First-principles data

orthorhombic InNbF5 [Imma] was studied in DFT-r2SCAN, where its mass per unit volume equals 3.74 g/cm^3. orthorhombic NbRhP2 [Pnma] was studied in DFT-r2SCAN, where its 44 component of the elastic stiffness tensor in Voigt notation equals 140 GPa, its 55 component of the elastic stiffness tensor in Voigt notation equals 68.0 GPa and its 66 component of the elastic stiffness tensor in Voigt notation equals 116 GPa. Within r2SCAN+U, orthorhombic MgNiRhO4 [Imma] is found to have a mean atomic volume of 10.7 Å3/atom. Within r2SCAN+rVV10, monoclinic Rb3La2PaSe6 [C2/m] is found to have a mean atomic volume of 32.8 Å3/atom. Within r2SCAN+U+rVV10 shifted to the HSE06 gap, trigonal RbNiRuCl6 [P312] is found to have an ordinary refractive index at 589 nm of 1.98 and a c-axis refractive index at 589 nm of 1.85. CsK2Np3S8 [Pc] was studied in r2SCAN+rVV10, where its electron effective mass along the b axis equals 3.6 mₑ and its electron effective mass at 2° from the c axis equals 4.4 mₑ. Within DFT-r2SCAN, hexagonal ScMo13P9 [P-6m2] is found to have a mean imaginary dielectric constant ε₂ due to interband transitions at wavelengths of 800 to 2500 nm of 51. triclinic C22H28I4N4O2PtS2 [P-1] was studied in r2SCAN+rVV10, where its me* (2° from [110]) equals 0.43 mₑ and its me* (3° from [1−10]) equals 1.9 mₑ. rhombohedral ZnAlSbTe [R3m] was studied in r2SCAN+rVV10, where its electron effective mass mn* (density of states) equals 0.16 mₑ, its effective conduction band density of states (300 K) equals 1.5e+18 per cm³, its E_CB2 − E_CB1 equals 0.52 eV, its mh* equals 0.40 mₑ, its density of states effective mass of holes equals 0.99 mₑ and its Nv at 300 K equals 2.5e+19 per cm³. monoclinic BaMnSe3 [P21/m] was studied in r2SCAN+rVV10, where its mean atomic volume equals 25.8 Å3/atom. Y7Pt2S2 [Imm2] was studied in DFT-r2SCAN, where its number of electrons per f.u. not assigned to any atom equals 0.31. tetragonal Zr3Ru2Ag [P4/mmm] was studied in DFT-r2SCAN, where its calculated energy gap equals 0.00 eV.